First-principles data

## Co2CrSi [#225], (110) surface plane, 7.9 Å thick film
PBEsol results
mean nearest-neighbour distance: 2.327 Å
separation of the film's two opposite outermost atomic planes: 6.147 Å
shortest nearest-neighbor distance: 2.238 Å

## 2H-SiC [#186], (11-20) surface plane, H-terminated 9.2 Å slab
PBEsol results
excess energy per unit surface area vs. the bulk and free H2 molecules: 0.015 J m-2

## A15 IrTi3 [#223], V_{Ir}[0] center, supercell of 32 atoms, under titanium-rich conditions
r2SCAN results
defect formation enthalpy ΔHf: 2.6 eV

## Al3PAs2 [#156], (11-20) surface plane, 8.0 Å thick film
PBE results
computed minimum direct band gap: 1.423 eV

## In3AlO6 [R3], neutral In-on-Al antisite, 40-atom cell
HSE06@PBE results
computed max. energy gap near EF: 3.449 eV
computed HOMO-LUMO energy gap ΔEHL: 3.449 eV

## Pd2CaSi2 [#139], (100) surface plane, 6.2 Å thick film
PBEsol results
computed VBM–CBM gap: 0.0 eV

## VPtNi [Imm2], (100) surface, 6.6 Å film
PBEsol results
mean nearest-neighbour distance: 2.461 Å
separation of the film's two opposite outermost atomic planes: 5.249 Å
shortest nearest-neighbor distance: 2.408 Å

## TaTiC2 [#166], Cl_{C} center, on 1 of 14 sublattice sites
PBEsol results
remark: doubtful: it includes the strain energy of another functional's geometry
energy of substitution: 1.8 eV